compound & symmetry & theory & remark & result \\
\hline
GaGe5 & P-3m1 & vdW-DF3-opt2 & - & volume 19.2 Å³/atom \\
Sc$_3$InY$_2$N$_6$ & Pmmm & PET-MAD-S 1.6 (machine-learned potential) & - & volume 12.7 Å³/atom \\
K$_2$TlGaSe$_6$ & Cm & DFT-HSE06 & doubtful: the cell and its end members may not have kept one structure & energy of mixing from KTlSe3 and KGaSe3 in the Cmc21 structure 72.29 meV/atom \\
Ba2MnO3 & Immm & DFT-PBEsol & - & lowest optical phonon at the zone centre (negative if imaginary) 93.56 cm⁻¹ \\